DFT results

a freestanding 10-cation-layer (010) slab cleaved from bulk C2/m β-Ga2O3 (indices for (a, b, c) = (12.2, 3.0, 5.8) Å, 7 H2O(ads) per 69 Å² on each side) was studied in r²SCAN+rVV10 (remark: not checked against measurements), where its surface stress along the cell's 5.81 Å edge (positive if tensile) equals -0.52 N/m, its surface stress perpendicular to the cell's 5.81 Å edge (positive if tensile) equals -0.84 N/m and its magnitude of the shear surface stress along the cell's 5.81 Å edge equals 0.34 N/m.